Simulation summary

Task: estimate the r2SCAN result for the point defect Ti_Ag in silver tetracyanoborate (AgBC₄N₄) (P-43m) (1 of 4 replaced).
Answer: total spin moment m_s of the cell 3 μB

Task: estimate the PBEsol result for Ca₃MgTi₄O₁₂ (Pm) (remark: doubtful: the cell and its end members may not have kept one structure).
Answer: alloy formation enthalpy from the Pnma parent compounds CaTiO₃ and MgTiO₃ 13.49 meV atom⁻¹